Calculated properties

Q: What does vdW-DF3-opt2 give for Sr$_{5}$CaGeO$_{8}$ (space group Immm)?
A: The computed band-gap energy is 1.60 eV.

Task: estimate the HSE06 result for AlBP$_{2}$ (space group P3m1) (lattice fixed to that of GaBP$_{2}$).
Answer: computed band-gap energy 1.19 eV